First-principles data

When Be₅CN₂ (space group I4̄m2) is calculated with HSE06 hybrid DFT, the calculated band gap is 2.97 eV.
We ran HSE06 hybrid DFT on Rb3Zr2I6Br (space group C2/c) and found that its calculated band gap is 1.01 eV.